Computed values

We ran ωB97X-D3(BJ) on the transition state of the gas-phase protolysis Ti(N(CH3)2)3Cp + CH3OH → Ti(N(CH3)2)3(CH3O) + CpH (singlet pathway) and found that its length of the breaking Ti–C bond is 2.91 angstrom, its order of the breaking titanium-carbon bond from Mayer analysis is 0.43, its length of the breaking H–O bond is 1.23 angstrom, its order of the breaking hydrogen-oxygen bond from Mayer analysis is 0.39, its bond-forming Ti···O distance is 1.99 angstrom and its forming-bond Ti-O Mayer BO is 0.51.

We ran r2SCAN on the Ti_Co + C_i defect complex in Co [Fm-3m, #225] (108-atom host supercell) and found that its Ti–C distance in the lowest-energy configuration found is 2.05 angstrom.

We ran ωB97X-D3(BJ) on an intermediate species in the vapor-phase ligand exchange of Ti(CH3)Cl3 with Al(C2H5)3 producing Ti(C2H5)Cl3 and Al(C2H5)2(CH3) (spin singlet, original and newly formed bonds coexisting) and found that its length of the Ti–C bond that is cleaved in the reaction is 2.43 angstrom, its bond order (Mayer) of the Ti–C bond broken on going from reactants to products is 0.52, its length of the Al–C bond that is cleaved in the reaction is 2.04 angstrom, its bond order (Mayer) of the Al–C bond broken on going from reactants to products is 0.61, its Ti-C bond distance (bond that forms during the reaction) is 2.42 angstrom and its Ti-C MBO (bond formed on reaction) is 0.53.